DFT results

Compound; Space group; Method; Remark; Result
LiHfIrGe; F-43m; mTASK; -; hole mass (harmonic mean over directions) 0.592 m_e
Sn2PtS4Se2; P3m1; TASK; -; hole mass (harmonic mean over directions) 1.568 m_e
Cu6SnMoSe4S4; Imm2; r2SCAN; -; hole mass (harmonic mean over directions) 0.390 m_e
HfTiSi2C4; P3m1; AM05; -; hole mass (harmonic mean over directions) 1.840 m_e
ordered Mg0.5Cd0.5Se0.5S0.5; P1; PBEsol; doubtful; hole mass (harmonic mean over directions) 0.493 m_e
ZnHfN2; I-42d; mTASK; doubtful; hole mass (harmonic mean over directions) 1.036 m_e
MgGa2S3Te; P1; rMS-RPBEl; doubtful; hole mass (harmonic mean over directions) 0.634 m_e
ordered Ba0.75Ca0.25Te; P4/mmm; PBEsol; -; "hole mass (harmonic mean over directions) 0.361 m_e; shear modulus (Hill average) 18.68 GPa; Young's modulus (Hill average) 47.24 GPa; elastic constant C11 56.72 GPa; elastic constant C12 33.27 GPa"